Crystal, Case, Functional, Remark, Bader charge of Al (ground state) [e], "Bader charge of Al (with the core hole, counting its charge) [e]"
a-Al2O3 with F coverage of 7.2 nm⁻², "surface Al atom (bonded to F and 3 O; 1.5 Å below the adsorbate-free surface's top heavy atom) beside reacted SiHCl3 (split into Cl2HSi (on O) and Cl (on Al)), at a coverage of 0.90/nm²", r²SCAN on r²SCAN+rVV10 geometries, "one small patch, and a learned potential made the glass; the surface is metastable, as it has a lower form; other products may be lower", 2.50, 2.98